Computed values

Task: estimate the r2SCAN result for Fe substituting for Au in AuAl₂ [#225].
Answer: net Bader charge of iron -3.71 e, μ(Fe) 1.84 μB, Ω_rel -4.9 Å³ and shortest Fe-Al interatomic distance 2.49 angstrom

Task: estimate the RPBE//r2SCAN+rVV10 result for the etch step (*NH)2(*O)SiF + HCl(g) → (*NH)(*O)SiClF + *NH2 (HCl breaking the Si-N back bond) on NH₂/OH/NH-terminated a-Si₂N₂O (1.7, 3.4 and 3.4 groups/nm², respectively) (Si center with initial d(Si–F) = 1.59 Å, d(Si–O) = 1.64 Å and d(Si–N) = 1.69, 1.71 Å, breaking the 1.71 Å bond, cell area 1.18 nm²) (remark: r2SCAN+rVV10 missed its lab check on barriers; a higher saddle may lie on the way; its edge-sharing tetrahedra may be unusually reactive; one patch of a glass that a learned potential made; one site of one small amorphous model; the saddle covers only a later part of the step; the saddle covers only part of the step; the surface is metastable, as it has a lower form).
Answer: reverse barrier 0.64 eV

Q: What does r2SCAN+rVV10 give for a vanadium adatom on rhodium (100) (remark: this method missed its lab check on metal adatoms; the program warned about an electronic state)?
A: The atomic adsorption energy with respect to the isolated atom (negative means binding) is -5.569 eV.

Task: estimate the HSE06 on r2SCAN geometries result for an O atom (bonded to 2 In and 1 Ga; 3.61 Å from the defect) at interstitial H (charge +1; as a hydroxyl; nearest metals Ga at 2.3 Å, Ga at 2.5 Å, Ga at 2.6 Å, Ga at 3.0 Å and Ga at 3.2 Å) in amorphous In-Ga oxide (In:Ga = 1:5) (remark: such values missed their lab check; a learned potential made the glass; the sign means little, as η is near 1).
Answer: C_Q(¹⁷O) 5.23 MHz

Q: What does PBEsol on HSE06 geometries give for Al on Ge's site next to interstitial H in α-quartz GeO2 [P3121] (charge +1, spin 1/2, about C1 symmetry, nucleus: O with 1 Al at 1.82 Å and 1 Ge at 1.83 Å, with the most spin) (remark: HSE06, which gave the structure, may spread the hole too far)?
A: The ¹⁷O Fermi contact term is -19.2 MHz, the anisotropic ¹⁷O hyperfine coupling constant b (A∥ = a + 2b) is -76.1 MHz, the nuclear quadrupole coupling constant of ¹⁷O is -5.74 MHz and the spin density integrated over the atom's Voronoi cell is 0.515 electrons.

Task: estimate the rev-vdW-DF2//r2SCAN+rVV10 result for the etch step *RuF3 + *F → RuF4(g) (the Ru is an adatom, and takes F from the terrace) on (110) RuAl with 1.0 F nm⁻² on its terrace (1.00 nm² supercell) (remark: not checked against measurements; a higher saddle may lie on the way; its electronic state is in doubt; r2SCAN+rVV10's magnetism here may be an artefact; the open-shell product is less sure).
Answer: overall barrier height with desorption, max(E_j − E_i) for state j after state i 5.72 eV

Q: What does r2SCAN+rVV10 give for Ca-Si co-doped wurtzite AlN with 16.7% Ca and 16.7% Si on the cation sites (uniform switching path through layered-hexagonal, (0001) film, ε_biax = -1%, one quasirandom Al₃₂Ca₈Si₈N₄₈ cell)?
A: The mean anion–cation relative displacement is 1.217 angstrom and the anion effective charge Z_eff averaged over its displacement is -2.97 e.

Task: estimate the r2SCAN result for cubic BN (F-43m) with Sn on 1.56% of the B sites (1.3×10²¹ cm⁻³) (periodic array of neutral dopants, at the undoped r2SCAN lattice, no spin-orbit coupling) (remark: the same calculation in HSE06 missed its lab check).
Answer: Fermi level relative to the valence band maximum 5.356 eV, optical effective mass of the conduction electrons 0.439 m_0 and bare free-carrier plasmon energy 2.04 eV

Q: What does LC-ωPBE-D3(BJ)/SMD//B3LYP-D4 give for the reaction of HF with In(OH)₂(H₂O)–PH₂ (model compound for InP) that cleaves the In–P linkage in aqueous solution (1 M etchant, 4 more waters treated explicitly, bond from the metal to the incoming group forms first) (remark: this method missed its lab check; the metal has fewer neighbors than in many solids, so may react far more easily than its film; the metal may hold too few waters; ωB97M-V's barriers on metals are below measured ones)?
A: The largest free energy barrier at 25 °C measured from the reactants or any preceding on- or off-pathway minimum is 65.6 kJ/mol and the log10 of the Eyring rate constant per bond (s⁻¹) at 25 °C and 1 M etchant is 1.3.

Task: estimate the r2SCAN result for B substituting for Ga adjacent to a missing Ga atom in wurtzite GaN [#186] (lowest-energy structure taken separately for each charge) (remark: not checked against measurements).
Answer: (-1/-2) level relative to the valence band maximum 1.42 eV, rate of change with pressure of E_T − E_V for the (-1/-2) level 4 meV/GPa and shift per unit pressure of the (-1/-2) trap depth measured from the conduction band edge, E_C − E_T 32 meV/GPa

Q: What does RPBE//r2SCAN+rVV10 give for the etch step (*Ge)2(*SiH)Ge• + HBr(g) → (*Ge)2(*SiH)GeBr + H(g) (the dangling bond taking Br from HBr) on Si₀.₅Ge₀.₅(100)(2×1) with two H per dimer (one on each atom) (cell area 1.22 nm²) (remark: r2SCAN+rVV10 missed its lab check on barriers; a lower path may exist; no saddle was found; one random arrangement of the alloy; semilocal DFT tends to lower or remove radicals' barriers)?
A: The activation barrier relative to the adsorbed reactants is 0.88 eV.

Q: What does r2SCAN + T-matrix and Boltzmann transport give for interstitial Ti in BN [F-43m] (neutral) (remark: this method missed its lab check)?
A: The number density of defects degrading the 300 K lattice thermal conductivity by 10% is 2.6e+18 per cm³ and the number density of defects degrading the 300 K lattice thermal conductivity by 50% is 3.7e+19 per cm³.

Q: What does r2SCAN+rVV10 give for the reaction O-Sn(iPr)(NMe2)2* + NH3 → O-Sn(iPr)(NH2)(NMe2)* + HNMe2 (co-reactant's ligand exchange; following O-H* + Sn(iPr)(NMe2)3 → O-Sn(iPr)(NMe2)2* + HNMe2; the grafted Sn is bonded to one O of the surface) on hydroxylated α-cristobalite SiO₂(101) (single silanols, 4.9 OH/nm²) (cell area 1.63 nm²)?
A: The energy of the slab's highest occupied state with respect to vacuum prior to reaction is -5.44 eV, the slab LUMO energy relative to vacuum before the reaction step is -1.37 eV, the position of the slab's highest filled level on the vacuum scale following the reaction and release of any volatile product is -4.95 eV and the lowest unoccupied eigenvalue of the final-state slab (E_vac = 0, any gas-phase product removed) is -1.27 eV.

Task: estimate the HSE06 result for an O vacancy near the interface of amorphous Al₂O₃ on the (001) surface of bixbyite In₂O₃ (at a depth of 7.2 Å inside the bixbyite In₂O₃, measured from interface 2, with 4 In nearest neighbours) (remark: one site in one model; shallow levels aren't counted).
Answer: thermodynamically stable charge state for all Fermi levels in the gap of bixbyite In₂O₃ 2 e

Q: What does HSE06 give for interstitial O atom in the vicinity of the a-HfO₂/a-SiO₂ interface (z = 4.0 Å into a-SiO₂ (z = 0 at interface 1), nearest bonded atoms 2 O at q = +2 and 3 Hf at q = -2) (remark: one site in one model; the defect moves or rebonds away from this site; not converged with the cell's size; its depth differs with its charge; this method missed its lab check)?
A: The U_eff = E(q+1) + E(q−1) − 2E(q) at q = -1 is -0.83 eV.

Q: What does PBEsol + harmonic transition-state theory on rescaled r2SCAN geometries and vibrations give for interstitial Ar diffusion in Al [#225] (stable configuration: substitutional Ar on the Al sublattice plus the ejected Al atom) (remark: not checked against measurements; the small cell strains the interstitial, raising its energy; the small cell strains the saddle, raising its energy; most of the impurity would be trapped at vacancies, so a measured diffusivity would be lower; reaching this path from the most stable site may cost more)?
A: The log10 diffusivity (m²/s, T = 100 °C) is -15.8, the log10 diffusivity (m²/s, T = 400 °C) is -11.9, the log10 diffusivity (m²/s, T = 800 °C) is -10.1, the Arrhenius activation energy E_a of diffusion at 400 °C is 0.65 eV and the log₁₀[D₀/(m² s⁻¹)] at 400 °C is -7.0.

Q: What does harmonic transition-state theory on r2SCAN+rVV10//rev-vdW-DF2 give for the reaction CHCC* → CH* + C2* on Si/Ti-terminated Ti5Si3(0001) (remark: the same calculation in rev-vdW-DF2 missed its lab check on barriers; run without spin, with rev-vdW-DF2's change with spin added; the program warned about an electronic state)?
A: The log10(k_f/s⁻¹) at 200 °C is -2.5, the log10(k_f/s⁻¹) at 300 °C is 0.3 and the log10(k_f/s⁻¹) at 400 °C is 2.2.

Task: estimate the r2SCAN result for an In atom (bonded to 5 O; 2.70 Å from the defect) at an O vacancy (charge +2; the missing O was bonded to 2 In and 2 Zn; nearest metals In at 2.2 Å, Zn at 2.3 Å, Zn at 2.5 Å, In at 2.7 Å and Zn at 2.9 Å) in amorphous In-Zn oxide (In:Zn = 1:1) (remark: not checked against measurements; a learned potential made the glass; includes a lasting rearrangement of the glass; without the cell's charged background, about 0.2 eV higher per unit of positive charge; with the core hole its sign may differ).
Answer: initial-state chemical shift of the In 1s binding energy from its mean in the defect-free film 0.28 eV and In 1s binding energy shift in the initial-state approximation, relative to the same atom without the defect 0.28 eV

Task: estimate the RPBE on rescaled r2SCAN geometries result for a single He atom inserted into amorphous Ta₂N (in one cell, at the highest saddle of the easiest endless path, with nearby atoms Ta 1.91, Ta 1.95, N 2.13, Ta 2.21 Å away, without zero-point energy) (remark: not checked against measurements; a cell of the glass isn't fully settled; the settled glass's own saddles weren't calculated, which makes the barrier unsure; for H in metallic glasses such barriers are mostly above the measured ones; a learned potential made the glass).
Answer: E_P per atom, from He gas 4.28 eV and diffusion barrier 2.97 eV

Q: What does binary-encounter-Bethe (BEB) theory on G0W0 levels//ωB97X-D3(BJ) give for gaseous ZnMe(NMe2) (name: (dimethylamido)(methyl)zinc) (remark: not checked against measurements)?
A: The total electron ionization cross section at 8 eV is 0.0344 Å², the total electron ionization cross section at 10 eV is 0.410 Å², the total electron ionization cross section at 12 eV is 0.987 Å², the total electron ionization cross section at 15 eV is 2.38 Å², the total electron ionization cross section at 20 eV is 5.47 Å² and the total electron ionization cross section at 30 eV is 9.99 Å².

Task: estimate the optB86b-vdW result for a bilayer of WSiGeN4 (N-Si-N-W-N-Ge-N from the bottom) on WSiGeN4 (N-Ge-N-W-N-Si-N from the bottom) sliding from AbBcBbA BcCaCcB to AbBcBbA CaAbAaC stacking (registry given bottom first, anions in caps) (remark: not checked against measurements).
Answer: lattice constant (fixed at the monolayer value) 2.957 angstrom, change in the electrostatic potential offset (upper vacuum plateau minus lower) -341.1 mV, switchable 2D sheet polarization (half the size of the change in dipole per area normal to the plane) 1.510 pC/m, maximum interlayer shear stress 527 MPa, monolayer 2D elastic constant C11 508.2 N/m and monolayer 2D elastic constant C12 147.5 N/m

Q: What does r2SCAN give for Cr substituting for Si in NiSi₂ [#225] (remark: not checked against measurements)?
A: The dissolution energy of Cr with elemental bulk Cr and Si as reference states is -0.14 eV.

Task: estimate the r2SCAN ΔSCF on r2SCAN+rVV10 geometries result for a surface O atom (bonded to 2 Hf, and to C of the adsorbate; 0.2 Å above the adsorbate-free surface's top heavy atom) beside intact adsorbed CO on bare monoclinic HfO2(001) (coverage 0.95 per nm²) (remark: its lab check passed, but had no case like this; the surface is metastable, as it has a lower form; a bond of the surface opens).
Answer: O 1s core-level binding energy (CLBE, from the surface's pre-adsorption vacuum level, aligned to one measured peak) 537.89 eV, binding energy offset of the oxygen 1s photoemission peak from the substrate's own peak 1.84 eV, initial-state contribution to the O 1s core-level shift relative to the substrate peak 1.31 eV and O 1s XPS shift due to final-state effects, measured from the substrate's own peak 0.53 eV

Q: What does LDA give for (La, P) co-doped monoclinic HfO₂ (P21/c) with 6.25% La and 6.25% P on the cation sites (σ = 0, single SQS configuration, Hf₂₈La₂P₂O₆₄)?
A: The ε_r^S (static, mean) is 17.9, the lowest principal static dielectric constant at constant strain is 15.3, the second-largest principal static permittivity at constant strain is 17.4 and the largest principal static relative permittivity ε^S is 20.9.

Q: What does DD-PBE0 on HSE06 geometries give for Se on O's site in α-Al2O3 [R-3c] (charge +1, spin 1/2, about C2 symmetry, nucleus: O with 4 Al at 1.83 to 1.98 Å, 2.92 Å from the atom with the most spin, mean of 2 alike) (remark: this charge is never the stable one)?
A: The ¹⁷O Fermi contact term is -3.77 MHz, the anisotropic ¹⁷O hyperfine coupling constant b (A∥ = a + 2b) is -2.14 MHz, the nuclear quadrupole coupling constant of ¹⁷O is -2.54 MHz and the spin density integrated over the atom's Voronoi cell is 0.012 electrons.

Q: What does ωB97M-V/C-PCM//B3LYP-D4 give for Si-N bond breaking by H2O (aqueous, Si3N4 cluster model Si(NH₂)₂(OH)-NHSiH₃) (4 additional explicit water molecules, pure water, associative mechanism) (remark: this method missed its lab check; ωB97M-V's Si-N barriers are far below those from measured etch rates)?
A: The activation free energy at 25 °C (largest rise from the reactants or any earlier minimum) is 71.6 kJ/mol and the log10(k_Eyring/s⁻¹) per bond at 25 °C in pure water is 0.3.

Task: estimate the r2SCAN result for an O atom (bonded to 2 Ga and 1 Zn; to 3 Ga without the defect; 2.92 Å from the defect) at an O vacancy (charge 0; the missing O was bonded to 2 Ga and 1 Zn; nearest metals Ga at 1.3 Å, Zn at 1.8 Å, Ga at 2.4 Å, Ga at 2.9 Å and Zn at 3.5 Å) in a-Ga-Zn-O (cation ratio Ga:Zn = 5:1) (remark: such values missed their lab check; a learned potential made the glass).
Answer: C_Q(¹⁷O) 4.59 MHz and quadrupolar asymmetry 0.75

Q: What does r2SCAN give for Ge migration by the interstitial mechanism in HfN [Fm-3m] (remark: not checked against measurements)?
A: The E_m (3D) is 3.39 eV and the solution energy at the highest saddle point, relative to bulk Ge is 11.97 eV.

Q: What does HSE06 give for Al substituting for Hf adjacent to La substituting for Hf in ordered Hf₀.₅Zr₀.₅O₂ [#7] (polar orthorhombic phase, Hf and Zr in alternate (001) planes, charge -1, spin 1/2, about C1 symmetry, nucleus: La with 8 O at 2.21 to 2.95 Å, part of the defect, 2.6 Å from the atom with the most spin) (remark: this charge is never the stable one)?
A: The spin density integrated over the atom's Voronoi cell is 0.009 electrons, the atomic s spin population ρ_s (PAW sphere) is 0.001 electrons, the integrated p spin density inside the atomic PAW sphere is 0.006 electrons and the atomic f spin population ρ_f (PAW sphere) is 0.001 electrons.

Q: What does r2SCAN+rVV10 give for the reaction BH3(g) → BH2* + H* (dissociative adsorption) at two neighbouring top atoms (bare C and bare C) on otherwise H-covered (0001̄) surface of 4H-SiC (0.98 nm² supercell) (remark: its electronic state is in doubt)?
A: The zero-point vibrational energy (ZPVE) correction to the adsorption energy of the reactant before it reacts is 0.07 eV.

Q: What does HSE06-D3(BJ)//r2SCAN+rVV10 give for the reaction Ti(OiPr)4 → Ti(OiPr)3* + OiPr* (dissociative adsorption) on bare anatase TiO₂ (101) slab (1.16 nm² supercell) (remark: r2SCAN+rVV10 missed its lab check on barriers; a higher saddle may lie on the way; crowded by its periodic images; the saddle covers only a later part of the step)?
A: The activation barrier relative to the adsorbed state is 0.01 eV, the ΔE‡ measured from the infinitely separated reactants is -2.74 eV and the overall energy barrier (largest rise from any state to a later one) is 0.01 eV.

Task: estimate the ωB97M-V/SMD//B3LYP-D4 result for the aqueous oxidation of the Si-Ge bond of SiH2-Ge on an edge of a ten-atom cage cut from silicon and capped with H, as on a (100) face, with Si elsewhere (a cluster model of SiGe) by peracetic acid (etchant conc. 1 M, single-step oxidation, 3 added explicit H₂O) (remark: this method missed its lab check; a structure keeps a stray imaginary mode).
Answer: Gibbs energy of the transition state relative to the separated reactants (Ge-O forms, Si-O forms, Si-Ge breaks, O-O breaks and H transfer, 25 °C) 116.5 kJ/mol